First-principles data

| compound | symmetry | case | functional | remark | result |
|---|---|---|---|---|---|
| beta-PbO$_2$ | P4$_2$/mnm, No. 136 | Sn$_\text{Pb}$ center, 1/8 substitution | MS2 | - | calculated energy of the lowest unoccupied state relative to the highest occupied state 0.000 eV |
| Re-Al compound ReAl$_{12}$ | Im-3, No. 204 | In$_\text{Al}$ center, dopant: In, 8.33% | HISS | - | N(E) within ~0.4 eV of E$_F$ 0.190 states/eV per atom |
| Hf$_2$TaS$_5$Te | Cm, No. 8 | - | rVV10 | - | N(E) within ~0.2 eV of E$_F$ 0.356 states/eV per atom |
| Ag-Ni-Au compound Ag$_2$NiAu | Cmmm, No. 65 | - | DFT (PBEsol) | - | bulk modulus K 153 GPa |
| TaNb$_6$C$_2$N$_5$ | P-6m2, No. 187 | O$_\text{N}$ center (site 1 of 3), dopant: O, 6.67% | DFT (PBEsol) | - | N(E) within ~0.4 eV of E$_F$ 0.335 states/eV per atom |
| Ta3CuPd | Fmm2 | - | DFT-LDA | doubtful: it includes the strain energy of another functional's geometry | Ta$_3$Pd$_2$–Ta$_3$Cu$_2$ mixing energy (I4/mmm endmembers as reference) -22.82 meV atom⁻¹ |
| HfSeTe | P1, No. 1 | neutral V$_\text{Hf}$ center (site 1 of 5), 30-atom supercell, referenced to the pure elements | DFT-LDA | doubtful: it includes the strain energy of another functional's geometry | energy of formation 4.70 eV |
| Sr-Pd-Ni-Zn compound SrPdNiZn | R3m, No. 160 | (11-20) surface, 8.5 Å slab | DFT (PBEsol) | - | E$_{vac}$ − E$_F$ 3.61 eV |